First-principles data

optB88-vdW gives the (001) AsBiSr surface in Cmcm, no. 63 (8.7 Å film) (remark: doubtful: the cells may differ in a second way, such as a distortion that only some of them made, so their differences needn't come from the stated change) an electronic density of states near the Fermi level (within about 0.2 eV) of 0.413 states/eV per atom.

GGA-PBEsol predicts that a film, in (100) orientation, of AgMgSr6 (about 9 Å thick ({110} on the underlying tetragonal axes), with Cd for the outermost Mg) has an electronic density of states near the Fermi level (within about 0.2 eV) of 1.127 states/eV per atom.

r²SCAN predicts that MoNb2V in Fm-3m, no. 225 has an electronic density of states near the Fermi level (within about 0.2 eV) of 1.247 states/eV per atom and an average Fermi velocity of 5.011 10⁵ m/s.

LDA predicts that a sheet of Pd5SnSe2 in I4/mmm (2 layers) has an electronic density of states near the Fermi level (within about 0.2 eV) of 0.460 states/eV per atom.

GGA-PBEsol predicts that the (100) Ga2Pt2Zn surface in P4/mbm, no. 127 (10.4 Å film) has an electronic density of states near the Fermi level (within about 0.2 eV) of 0.446 states/eV per atom.

vdW-DF-cx gives a film, in (001) orientation, of CaIn2Pd (about 8 Å thick) an electronic density of states near the Fermi level (within about 0.2 eV) of 0.700 states/eV per atom.

HSE06 gives Rh3ScY2 in Cmmm, no. 65 (remark: doubtful) an electronic density of states near the Fermi level (within about 0.2 eV) of 0.322 states/eV per atom.

HSE06 predicts that the (100) LaMgSn surface in I4/mmm, no. 139 (9.1 Å film) has an electronic density of states near the Fermi level (within about 0.2 eV) of 0.520 states/eV per atom.

OFR2 gives rutile tungsten dioxide in P42/mnm, no. 136 an electronic density of states near the Fermi level (within about 0.2 eV) of 0.257 states/eV per atom.

SOGGA gives the (100) AsCSc3 surface in Cmcm, no. 63 (7.1 Å film) an electronic density of states near the Fermi level (within about 0.2 eV) of 0.905 states/eV per atom.

SG4 predicts that the (100) Cu5Ge surface in C2/m, no. 12 (11.4 Å film) has an electronic density of states near the Fermi level (within about 0.2 eV) of 0.314 states/eV per atom.

GGA-PBEsol gives AgRhTe4 in P2/m, no. 10 an electronic density of states near the Fermi level (within about 0.2 eV) of 0.412 states/eV per atom, a Voigt–Reuss–Hill shear modulus of 25.89 GPa, an E_Hill of 65.07 GPa, a Poisson's ratio (Hill) of 0.257, a longitudinal wave velocity of the polycrystalline aggregate of 3.160 km/s and a S-wave velocity of the polycrystalline material of 1.808 km/s.